First-principles data

Formula  System  Theory  Remark  Result
Si(100)-(2×1):H with one H on each dimer atom  etch step (*Ge)(*Si)(*SiH)SiH + HCl(g) → (*Si)(*SiH)SiHCl + *GeH (HCl breaking the Si-Ge back bond; Ge in place of one of the site's Si neighbours), surface area of 1.18 nm² per cell  transition-state theory on HSE06-D3(BJ)//r2SCAN+rVV10  r2SCAN+rVV10 missed its lab check on barriers; a lower path may exist  log10 of the rate of crossing the barrier in s⁻¹ (from the gas at 1 Torr, per free site, 25 °C) -17.1; log10 of the rate of crossing the barrier in s⁻¹ (from the gas at 1 Torr, per free site, 250 °C) -8.4; log10 of the rate of crossing the barrier in s⁻¹ (from the gas at 1 Torr, per free site, 600 °C) -3.6; log10 of the rate constant of crossing the barrier in s⁻¹ (from the adsorbed state, 25 °C) -11.3; log10 of the rate constant of crossing the barrier in s⁻¹ (from the adsorbed state, 250 °C) -1.4
(101) surface of α-cristobalite SiO2 bearing 2.4 trimethylsiloxy and 2.4 OH groups per nm²  etch step (*O)Si(CH3)3 + FNO(g) → (*O)SiF(CH3)2 + CH3(NO)(g) (FNO replacing CH3), surface area of 1.63 nm² per cell  transition-state theory on ωB97M-V//r2SCAN+rVV10 with a CCSD(T) cluster correction  r2SCAN+rVV10 missed its lab check on barriers; a lower path may exist  log10 of the rate of crossing the barrier in s⁻¹ (from the gas at 1 Torr, per free site, 25 °C) -22.9; log10 of the rate of crossing the barrier in s⁻¹ (from the gas at 1 Torr, per free site, 250 °C) -12.9; log10 of the rate of crossing the barrier in s⁻¹ (from the gas at 1 Torr, per free site, 600 °C) -7.4; log10 of the rate constant of crossing the barrier in s⁻¹ (from the adsorbed state, 25 °C) -14.5